DFT results

compound	space group	method	average volume per atom [Å³/atom]
Fe3Ir	P63/mmc	DFT (PBE)	12.1